low-density amorphous InGaZnO4 (5.53 g/cm³), In atom (bonded to 5 O; 3.20 Å from the defect) at interstitial H (charge -1; as H on metal; nearest metals Ga at 1.6 Å, Zn at 2.0 Å, Ga at 2.6 Å, Zn at 3.1 Å and In at 3.2 Å) by HSE06 on r2SCAN geometries (remark: such values missed their lab check, which had only other elements; a learned potential made the glass; usually not the lowest form at this charge) -> ¹¹⁵In C_Q -226 MHz